Calculated properties

- niobium metal (space group Im-3m), point defect I_{Nb}: PBEsol + defect scattering theory Δρ0/c in the dilute limit 5.69 μΩ cm per at.%
- reaction NbI5(g) + 2 SiHCl3(g) + 9/2 H2(g) → NbSi2(s) + 6 HCl(g) + 5 HI(g): ωB97M-V with measured sublimation enthalpies and rev-vdW-DF2's formation energy of the solid (remark: this method missed its lab check) ΔH_298K for the reaction 4.51 eV
- corundum (aluminium oxide), point defect Ir_{Al}, spin-polarized, total moment 2 μB at charge state +2 and 1 μB at charge state +1: DD-r2SCAN (remark: from an extrapolated curve; such barriers missed their lab check, and real ones can be far lower) classical h⁺ capture barrier (CCD curve crossing, q_initial = +1) 0.20 eV
- LaOs2B2 (space group Fddd), r2SCAN-relaxed structure, a < b < c: HSE06 + Boltzmann transport with a constant relaxation time (remark: the same calculation in r2SCAN missed its lab check on Hall coefficients for a constant mean free path; the mean Hall coefficient's sign depends on the scattering that is assumed; so anisotropic that a polycrystal's value can lie far from the mean) low-field Hall coefficient R0 for H ∥ a at T = 295 K -2.66 ×10⁻¹⁰ m³/C, weak-field ordinary Hall coefficient at 295 K with the magnetic field along the b axis -2.43 ×10⁻¹⁰ m³/C, ordinary Hall resistivity per unit field ρH/B at 295 K for weak B along c (negative for electron-like conduction) -3.71 ×10⁻¹⁰ m³/C, low-field ordinary Hall constant at 295 K, averaged over field directions (positive if hole-like) -2.93 ×10⁻¹⁰ m³/C
- ruthenium monoaluminide (space group Pm-3m), vacancy-assisted Ta migration, replacing aluminum, with an aluminum-site vacancy as its partner: optB86b-vdW on r2SCAN geometries (remark: not checked against measurements; the vacancy wasn't relaxed in its final electronic state) binding energy of the solute–vacancy pair (positive values mean binding) -0.10 eV
- gaseous TiCl3(OPh), name: trichloro(phenoxo)titanium: r2SCAN-D4//ωB97X-D3(BJ) (remark: not checked against measurements) VIE 8.86 eV, adiabatic ionization potential 8.44 eV, vertical electron affinity (VEA) 1.47 eV, adiabatic electron affinity EA_ad 2.10 eV, vertical photodetachment energy of the anion 2.49 eV
- bare bixbyite In2O3(111), reaction In* + 3 HCl(g) + pyridine(g) → In vacancy holding 3 H + InCl3(py)(g) (py = pyridine) at a top In atom (originally bonded to 5 O), 1.78 nm² cell: HSE06-D3(BJ)//r2SCAN+rVV10 (remark: not checked against measurements; the last uptake includes an O atom's return to its site) overall ΔE per removed atom -2.88 eV
- interstitial H in amorphous In-Ga-Zn oxide (In:Ga:Zn = 1:2:1), 171-atom sample no. 8: HSE06 (relaxed in HSE06) + transition-state theory with r2SCAN prefactors (remark: a learned potential made the glass; the activation energy is too high, to judge by measurements) log₁₀(D / cm² s⁻¹) at 100 °C for EF = E_CBM, including trapping at q = -1 -23.3, log₁₀(D / cm² s⁻¹) at 200 °C for EF = E_CBM, including trapping at q = -1 -18.6, log₁₀(D / cm² s⁻¹) at 300 °C for EF = E_CBM, including trapping at q = -1 -15.5, log₁₀(D / cm² s⁻¹) at 400 °C for EF = E_CBM, including trapping at q = -1 -13.3
- the reaction MoCl5* + SiH3* → MoCl4* + SiH3Cl* on Mo(110): RPBE//rev-vdW-DF2 (remark: this method puts whole depositions too far uphill) reaction energy with each species adsorbed separately -0.60 eV
- gas-phase reaction Al(CH3CH(CH2)CH3)2Br → Al(CH3CH(CH2)CH3)(CH3CHCH2)Br + CH3: RPBE//PBE0-D3(BJ) (remark: not checked against measurements) reaction enthalpy ΔrH at T = 298 K 272.2 kJ mol⁻¹
- amorphous Si3N4 with 4.3 NH2 and 4.3 NH per nm², HfCl4 adsorbed on a full inhibitor layer of pivalic acid (bound by tBuCOOH + NH2* → C5H9O2* + NH3; 3.4 per nm²), 1.16 nm² cell: ωB97M-V//r2SCAN+rVV10 (remark: not checked against measurements; one patch of a glass that a learned potential made; the slab has a lower form) E_ads of the molecule (negative = bound) -0.44 eV
- amorphous InGaZnO4 of low density (4.75 g/cm³), O atom (bonded to 1 Ga and 2 Zn; 2.88 Å from the defect) at an O vacancy holding one H (charge +1; as H on metal; the missing O was bonded to 2 In and 1 Ga; nearest metals Ga at 1.7 Å, In at 2.0 Å, In at 2.4 Å, Ga at 3.3 Å and Zn at 3.8 Å): HSE06 on r2SCAN geometries (remark: such values missed their lab check; a learned potential made the glass) nuclear quadrupole coupling constant C_Q of ¹⁷O 4.67 MHz
- Si32C16O48H32 supercell representing OSG (SiCOH) with one CH2 bridge per three oxygen bridges, one H2O molecule, one cell's permeation bottleneck, inside a 9 Si/3 C/6 O ring, center 0.74 Å from the nearest original glass atom position, tightest contact 1.85 Å from H to H: r2SCAN+rVV10 (remark: not checked against measurements; the glass is a bond-switching model) permeation energy barrier ΔE_perm (top of the easiest pathway through the glass, with the free gas as zero) 0.37 eV, migration energy Em (deepest site to the peak of the lowest-barrier path across the glass) 0.95 eV, ΔZPE (permeation barrier) 0.09 eV
- clean InP(110), reaction AsH2C(CH3)3(g) → AsHC(CH3)3* + H* (dissociative adsorption; AsHC(CH3)3 goes to the In atom and H to the P atom) at two bonded surface atoms (bare In and bare P), 1.47 nm² cell: transition-state theory on HSE06-D3(BJ)//r2SCAN+rVV10 (remark: r2SCAN+rVV10 missed its lab check on barriers) lg(k/s⁻¹) for passage over the barrier from the adsorbed state at 400 °C 4.4, lg(k/s⁻¹) for passage over the barrier from the adsorbed state at 550 °C 6.0, lg(k/s⁻¹) for passage over the barrier from the adsorbed state at 700 °C 7.0
- ferroelectric LN (space group R3c), point defect W_{i}: HSE06 (remark: a lower state may be missing; a further charge may be stable; the guest may have taken a host atom's site; this method missed its lab check) maximum stable charge state 6 e
- reaction Ni(iPr-dad)2* + O* → Ni(CH3CH(CH3)NCHCHNC(CH3)CH3)(iPr-dad)* + OH* on Ni(111), iPr-dad: 1,4-diisopropyl-1,4-diazabutadiene: harmonic transition-state theory on optB88-vdW//rev-vdW-DF2 (remark: the same calculation in rev-vdW-DF2 missed its lab check on barriers; a lower minimum lies just before the saddle) log10 of the forward rate constant in site⁻¹ s⁻¹ at 200 °C and unit coverages 9.6, log10 of the forward rate constant in site⁻¹ s⁻¹ at 300 °C and unit coverages 9.9, log10 of the forward rate constant in site⁻¹ s⁻¹ at 400 °C and unit coverages 10.1
- AsH3 adsorbed on bare TiN(100), coverage 0.86 per nm², intact: vdW-DF2 (remark: the program warned about an electronic state) shortest As_ads–Ti_surf bond distance 2.93 Å
- LaPd (space group Cmcm): PBEsol (remark: not checked against measurements) aa component of the squared intraband plasma frequency, (ħω_p,aa)² 22.6 eV², squared Drude plasma frequency (ħω_p)² along b 17.4 eV², ħ²ω_p² (Drude, E ∥ c) 29.2 eV²
- the reaction CH3CHO* → CH2CHO* + H* on Ru(0001): r2SCAN+rVV10//rev-vdW-DF2 (remark: not checked against measurements) reaction energy with each species adsorbed separately -0.63 eV
- gas-phase reaction Ti(N(CH3)2)3Cp → Ti(CH3NCH2)(N(CH3)2)Cp + HN(CH3)2: transition-state theory on r2SCAN-D4//PBE0-D3(BJ) with Lindemann falloff (remark: the same calculation in ωB97M-V missed its lab check on main-group rates; the saddle lies below the separated products) base-10 logarithm of the reaction rate constant in s⁻¹ at 300 °C in N2 at 100 Pa 2.0
- the gas-phase ligand exchange SiH3N(CH3)2 + SiCl4 → SiH2ClN(CH3)2 + SiHCl3: ωB97X-D3(BJ) ΔSr(T = 298 K, P = 1 bar) 8.9 J/(mol K), ΔZPVE from reactants to products 4.0 kJ mol⁻¹
- amorphous In-Ga-Zn-O (In:Ga:Zn = 5:1:6), O atom (neighbours Zn at 1.96 Å (which has 4 O), Zn at 2.02 Å (4 O), In at 2.09 Å (4 O), Zn at 2.10 Å (4 O); 2.3 Å from the defect) at an O vacancy (charge 0; the missing O was bonded to 2 In and 2 Zn; nearest metals Zn at 2.1 Å, In at 2.3 Å, Zn at 2.3 Å, In at 2.5 Å and Zn at 2.9 Å): LAK on r2SCAN geometries (remark: such values missed their lab check; a learned potential made the glass; it may ionize in a larger cell) nuclear quadrupole coupling constant C_Q of ¹⁷O -2.05 MHz, ηQ 0.32
- *Al(C2H5)2F → *Al(C2H5)2 + *F on Al3Ta(110) (Al-terminated): harmonic transition-state theory on rev-vdW-DF2 (remark: this method missed its lab check on barriers) log10 of the forward rate constant in s⁻¹ at 200 °C 5.9, log10 of the forward rate constant in s⁻¹ at 300 °C 7.2, log10 of the forward rate constant in s⁻¹ at 400 °C 8.0, base-10 logarithm of the per-site reverse rate constant in s⁻¹ at 300 °C and unit coverages 11.7, log10 of the reactive sticking probability at 300 °C 0.0
- unsaturated bond on a Ga atom bonded to three N atoms, close to the interface of SiO2 on the polar faces of Al0.25Ga0.75N, 0.6 Å into the Al0.25Ga0.75N from interface 1, the metal face, (0001), of Al0.25Ga0.75N against SiO2, total charge 0, reaction: among the atoms of Ga• + HF, a step that breaks O-H and forms O-H: LC-ωPBE (remark: one path at one site in one model; a more direct path may be much lower; the reactants have a lower arrangement; not checked against measurements) activation barrier in the forward direction 1.33 eV
- Si(CH3)(OC(CH3)(CHC(CH3)(O))) adsorbed on Co(0001): rev-vdW-DF2 (remark: this method missed its lab check) E_f (vs. CH4(g), SiH4(g), H2O(g), H2(g)) 2.91 eV
- the gas-phase ion-pair formation e⁻ + NiCl2(NCMe) → NiCl2⁻ + MeCN⁺ + e⁻, NCMe: acetonitrile: PBE0-D3(BJ)//ωB97X-D3(BJ) (remark: not checked against measurements) thermochemical threshold at 0 K 9.89 eV
- lanthanum-doped tetragonal HfO2 (P42/nmc), 6.25% of cation sites, with O vacancies on 1.56% (compensating) plus 3.12% (uncompensated) of O sites, unstressed, disorder represented by a single Hf30La2O61 quasirandom cell: r2SCAN (remark: the same calculation in r2SCAN+rVV10 missed its lab check; the tetragonal cell is distorted, and is tetragonal only on average) mean static k value at fixed strain 31.1, lowest principal low-frequency permittivity at constant strain, electronic plus ionic 26.1, median principal value of the static relative permittivity tensor, constant strain 29.1, largest principal static relative permittivity ε^S 38.0
- layer of adsorbed CH3C on Si-terminated HfSi(210) (lattice parameters b < c < a), slab cell with a surface area of 1.07 nm²: rev-vdW-DF2 surface work function at 8.4 adsorbates/nm² 3.62 eV, mean net charge per adsorbate from Bader analysis, coverage 8.4 per nm² -1.50 e, surface work function at 9.4 adsorbates/nm² 3.71 eV, mean net charge per adsorbate from Bader analysis, coverage 9.4 per nm² -1.48 e, surface work function at 10.3 adsorbates/nm² 3.64 eV, mean net charge per adsorbate from Bader analysis, coverage 10.3 per nm² -1.49 e
- the second transition state in the aqueous oxidation of the Ge-Si bond of GeHF2-SiH3 (a cluster model of SiGe) by HO2⁻, 3 further explicit waters, etchant at 1 mol/L, multistep oxidation; at this point: Si-O forms, Ge-Si breaks and Ge-O breaks: B3LYP-D4/C-PCM distance between the central Ge and the leaving Si 2.439 Å, modulus of the imaginary frequency ωi 107 1/cm
- bare TiSi2 (001) substrate (C54 phase), surface Ti atom (bonded to 8 Si, and to I of the adsorbate; 0.1 Å above the adsorbate-free surface's top heavy atom; one of 2 alike) beside reacted SiH2I2 (split into SiH2 (on Si and Ti) and 2 × I (on Ti)), coverage 0.64 × 10¹⁴ cm⁻²: r2SCAN ΔSCF on r2SCAN+rVV10 geometries (remark: its lab check passed, but had no case like this; the thin slab distorts; the surface is metastable, as it has a lower form; other products may be lower) XPS chemical shift of Ti 2p3/2 from the substrate component 0.72 eV, initial-state contribution to the Ti 2p3/2 core-level shift relative to the substrate peak 1.01 eV, final-state (screening) contribution to the Ti 2p3/2 binding energy shift from the substrate line -0.29 eV
- SiPh(OMe)3 adsorbed on Si(100)-(2×1), with one OH and one H on each dimer, and every OH on the same side of the row, not dissociated, surface concentration 0.42E14 cm-2: ωB97M-V//r2SCAN+rVV10 (remark: not checked against measurements) energy of adsorption, negative when adsorption is favorable -0.95 eV
- tantalum mononitride (space group P-6m2), freestanding 1.27 nm (10-10) film, asymmetric slab of 10 atomic layers, Ta-terminated top surface, T = 300 K, transport along [0001]: PBEsol on rescaled r2SCAN geometries (remark: not checked against measurements; a slightly lower magnetic state may exist) conductance per unit width in the ballistic limit 5.98 G₀/nm, Sharvin conductance per unit cross section GSh/A 0.366 ×10¹⁵ S/m², bulk-normalized ballistic conductance per area 11.5, bulk-normalized conductivity (CRTA, same τ as bulk) 9.88